{"formula": "WAlSe3S", "sg": "#38", "xc": "SevenNet-l3i5 (machine-learned potential)", "maximum phonon frequency at Γ (simulation cell) [1/cm]": 377.1}
{"formula": "La2AlGa", "sg": "#6", "xc": "MACE-MPA-0 (machine-learned potential)", "maximum phonon frequency at Γ (simulation cell) [1/cm]": 208.2, "mixing energy relative to LaGa and LaAl in the Cmcm structure [meV atom⁻¹]": -5.323}
{"formula": "KBrF2", "sg": "#12", "xc": "r²SCAN", "maximum phonon frequency at Γ (simulation cell) [1/cm]": 459.8}
{"formula": "Hf3Ti3In2", "sg": "#21", "xc": "r²SCAN", "maximum phonon frequency at Γ (simulation cell) [1/cm]": 244.6, "mixing energy relative to Ti3In and Hf3In in the I4/mmm structure [meV atom⁻¹]": 23.19}
{"formula": "KRb3Cl4F4", "sg": "#38", "xc": "r²SCAN", "maximum phonon frequency at Γ (simulation cell) [1/cm]": 427.6, "mixing energy relative to RbClF and KClF in the I4/mmm structure [meV atom⁻¹]": 4.300}
{"formula": "CaMgTe2", "sg": "#115", "xc": "r²SCAN", "maximum phonon frequency at Γ (simulation cell) [1/cm]": 252.7}
{"formula": "Li2TeIBr5", "sg": "#8", "xc": "HSE06+D3", "maximum phonon frequency at Γ (simulation cell) [1/cm]": 263.7, "mixing energy relative to Li2TeI6 and Li2TeBr6 in the P-31m structure [meV atom⁻¹]": 1.936}
{"formula": "Au2Se2BrCl", "sg": "#1", "xc": "PET-OMAD-S+D3(BJ) (machine-learned potential)", "maximum phonon frequency at Γ (simulation cell) [1/cm]": 314.9, "mixing energy relative to AuSeCl and AuSeBr in the P-1 structure [meV atom⁻¹]": 0.849}
{"formula": "CsRbLi2I4", "sg": "#44", "xc": "r²SCAN", "maximum phonon frequency at Γ (simulation cell) [1/cm]": 321.2, "mixing energy relative to CsLiI2 and RbLiI2 in the Immm structure [meV atom⁻¹]": 2.521}
{"formula": "NaLi2Zr3Rh3Sn3", "sg": "#44", "xc": "HSE06", "maximum phonon frequency at Γ (simulation cell) [1/cm]": 401.4, "mixing energy relative to LiZrRhSn and NaZrRhSn in the F-43m structure [meV atom⁻¹]": 5.416}
{"formula": "Mg6Se5O", "sg": "#157", "xc": "r²SCAN", "maximum phonon frequency at Γ (simulation cell) [1/cm]": 472.7, "mixing energy relative to MgSe and MgO in the P63mc structure [meV atom⁻¹]": 63.07}
{"formula": "PbCdSn2Te4", "sg": "#47", "xc": "r²SCAN", "maximum phonon frequency at Γ (simulation cell) [1/cm]": 115.9}
{"formula": "Cu3As", "sg": "#221", "xc": "AM05", "maximum phonon frequency at Γ (simulation cell) [1/cm]": 339.0}
{"formula": "RbCuZnSe2", "sg": "#67", "xc": "r²SCAN", "maximum phonon frequency at Γ (simulation cell) [1/cm]": 307.6}
{"formula": "VCrNbC3", "sg": "#5", "xc": "MACE-MPA-0 (machine-learned potential)", "maximum phonon frequency at Γ (simulation cell) [1/cm]": 685.5}
{"formula": "Lu2PdZnO6", "sg": "#148", "xc": "HSE06", "maximum phonon frequency at Γ (simulation cell) [1/cm]": 661.9}
{"formula": "stannite Ag2CoSnS4", "case": "under biaxial strain of +1.6% in the (100) plane, other dimensions fixed", "xc": "PBEsol", "maximum phonon frequency at Γ (simulation cell) [1/cm]": 318.9, "max. atomic spin moment m_s [μB]": 1.968, "strain energy [meV atom⁻¹]": 4.883, "average in-plane stress (σ_xx + σ_yy)/2 (tensile > 0) [GPa]": 2.197}
{"formula": "SrZrN2", "sg": "#166", "xc": "r²SCAN", "maximum phonon frequency at Γ (simulation cell) [1/cm]": 598.3}
{"formula": "Ba2SnPbO6", "sg": "#146", "xc": "r²SCAN", "maximum phonon frequency at Γ (simulation cell) [1/cm]": 585.4, "mixing energy relative to BaSnO3 and BaPbO3 in the R-3 structure [meV atom⁻¹]": 1.612}
{"formula": "Cs2SnPbSb2", "sg": "#6", "xc": "r²SCAN", "maximum phonon frequency at Γ (simulation cell) [1/cm]": 155.9, "mixing energy relative to CsSnSb and CsPbSb in the P3m1 structure [meV atom⁻¹]": 0.905}
{"formula": "BeZnTeSe", "sg": "Cc", "xc": "HSE06", "maximum phonon frequency at Γ (simulation cell) [1/cm]": 495.4, "mixing energy relative to BeZnTe2 and BeZnSe2 in the I-42d structure [meV atom⁻¹]": 19.47}
{"formula": "rock-salt CrN", "xc": "LDA", "remark": "doubtful", "maximum phonon frequency at Γ (simulation cell) [1/cm]": 536.3}
{"formula": "Ac2NOBr", "sg": "#156", "xc": "PBEsol", "maximum phonon frequency at Γ (simulation cell) [1/cm]": 497.8}
{"formula": "CsRbC2N2", "sg": "#25", "xc": "MACE-MPA-0 (machine-learned potential)", "maximum phonon frequency at Γ (simulation cell) [1/cm]": 2118}